- In2SnO5 (space group Pnma): PBE conduction-band effective mass 0.20 m₀
- monoclinic ordered Hf₀.₂₅Zr₀.₅Ti₀.₂₅O₂ (space group P2), +2.25% shear, axes [010] and [001]: GLLB-SC conduction-band effective mass 1.26 m₀